Computed values

## EI fragmentation pathway SnF + e⁻ → Sn⁺ + F + 2e⁻ (gas phase)
r2SCAN-D4//ωB97X-D3(BJ) results
remark: not checked against measurements
thermochemical threshold at 0 K: 12.23 eV

## the gas-phase dissociative ionization e⁻ + Si(nPr)(OMe) → Si(OMe) + nPr⁺ (rearranged) + 2 e⁻
B2GP-PLYP-D3(BJ)//ωB97X-D3(BJ) results
remark: not checked against measurements
thermochemical threshold at 0 K: 10.08 eV

## gas-phase negative ion formation via e⁻ + PbF2 → PbF⁻ + F
CCSD(T)//ωB97X-D3(BJ) results
remark: not checked against measurements
thermochemical threshold at 0 K: 3.50 eV

## the gas-phase dissociative ionization e⁻ + WCl5(C2H4) → WCl4(C2H4)⁺ + Cl + 2 e⁻
PBE0-D3(BJ)//ωB97X-D3(BJ) results
remark: not checked against measurements
thermochemical threshold at 0 K: 10.50 eV

## gas-phase dissociative ionization e⁻ + CoCp(OH2) → Co(OH2)⁺ + Cp + 2 e⁻
r2SCAN-D4//ωB97X-D3(BJ) results
remark: not checked against measurements
thermochemical threshold at 0 K: 9.88 eV

## dissociative ionization of gaseous WClBr3 into WBr3 + Cl⁺ + 2 e⁻ by electron impact
CCSD(T)//ωB97X-D3(BJ) results
remark: not checked against measurements
thermochemical threshold at 0 K: 16.70 eV

## gas-phase ion-pair formation e⁻ + AlMe(SiMe3) → Al(SiMe3)⁺ + CH3⁻ + e⁻
CCSD(T)//ωB97X-D3(BJ) results
remark: not checked against measurements
thermochemical threshold at 0 K: 8.75 eV

## gas-phase ion-pair formation e⁻ + Zn(CH2SiMe3)Cl → ZnCl⁻ + CH2SiMe3⁺ (rearranged) + e⁻
ωB97M-V//ωB97X-D3(BJ) results
remark: not checked against measurements
thermochemical threshold at 0 K: 7.44 eV

## gas-phase ion-pair formation e⁻ + Ge(allyl)Me3 → GeMe3⁺ + allyl⁻ + e⁻
B2GP-PLYP-D3(BJ)//ωB97X-D3(BJ) results
remark: not checked against measurements
thermochemical threshold at 0 K: 8.61 eV

## gas-phase electron-impact dissociative ionization e + Mo(CO)2(N2) → Mo(CO)(N2)⁺ + CO + 2e
ωB97M-V//ωB97X-D3(BJ) results
remark: not checked against measurements
thermochemical threshold at 0 K: 8.10 eV

## gas-phase negative ion formation via e⁻ + PbH4 → PbH3⁻ + H
CCSD(T)//ωB97X-D3(BJ) results
remark: not checked against measurements
thermochemical threshold at 0 K: 0.62 eV

## gas-phase dissociative ionization e⁻ + disilazane → SiH3NHSiH2 + H⁺ + 2 e⁻
B2GP-PLYP-D3(BJ)//ωB97X-D3(BJ) results
remark: not checked against measurements
thermochemical threshold at 0 K: 17.36 eV

## e + SiFBr2 → F + SiBr2+ + 2e (dissociative ionization, gas phase)
B2GP-PLYP-D3(BJ)//ωB97X-D3(BJ) results
remark: not checked against measurements
thermochemical threshold at 0 K: 13.79 eV

## dissociative ionization of gaseous InF(OH) into In(OH) + F⁺ + 2 e⁻ by electron impact
r2SCAN-D4//ωB97X-D3(BJ) results
remark: not checked against measurements
thermochemical threshold at 0 K: 20.58 eV

## gas-phase negative ion formation via e⁻ + H2O2 → HO2⁻ + H, parent molecule: hydrogen peroxide
r2SCAN-D4//ωB97X-D3(BJ) results
remark: not checked against measurements
thermochemical threshold at 0 K: 2.65 eV

## gas-phase negative ion formation via e⁻ + InHFCl → InFCl⁻ + H
PBE0-D3(BJ)//ωB97X-D3(BJ) results
remark: not checked against measurements
thermochemical threshold at 0 K: -0.41 eV

## gas-phase dissociative ionization e⁻ + SiHMe2Cl → SiHMe2⁺ + Cl + 2 e⁻
CCSD(T)//ωB97X-D3(BJ) results
remark: not checked against measurements
thermochemical threshold at 0 K: 11.67 eV

## electron-impact fragmentation of FeF(CO)3 gas into the anion FeF(CO)2⁻ and the cation CO⁺
B2GP-PLYP-D3(BJ)//ωB97X-D3(BJ) results
remark: not checked against measurements; a ground state's spin is unsure; spin-contaminated
thermochemical threshold at 0 K: 13.33 eV

## dissociative ionization of gaseous GaCl2I into GaCl2 + I⁺ + 2 e⁻ by electron impact
ωB97M-V//ωB97X-D3(BJ) results
remark: not checked against measurements
thermochemical threshold at 0 K: 13.13 eV

## the gas-phase dissociative electron attachment e⁻ + ReOF3 → ReF3 + O⁻
r2SCAN-D4//ωB97X-D3(BJ) results
remark: not checked against measurements
thermochemical threshold at 0 K: 5.04 eV

## the gas-phase dissociative ionization e⁻ + LaCl2(NEtMe) → LaCl(NEtMe) + Cl⁺ + 2 e⁻
ωB97M-V//ωB97X-D3(BJ) results
remark: not checked against measurements
thermochemical threshold at 0 K: 18.51 eV

## gas-phase dissociative electron attachment e⁻ + Ru(C6H6)(chd) → Ru(C6H6)⁻ + chd, chd: 1,3-cyclohexadiene
B2GP-PLYP-D3(BJ)//ωB97X-D3(BJ) results
remark: not checked against measurements
thermochemical threshold at 0 K: 3.54 eV

## the gas-phase dissociative electron attachment e⁻ + BH2(OSiMe3) → BH(OSiMe3) + H⁻
PBE0-D3(BJ)//ωB97X-D3(BJ) results
remark: not checked against measurements
thermochemical threshold at 0 K: 3.58 eV

## e + GeBr2 → Br + GeBr+ + 2e (dissociative ionization, gas phase)
B2GP-PLYP-D3(BJ)//ωB97X-D3(BJ) results
remark: not checked against measurements
thermochemical threshold at 0 K: 10.69 eV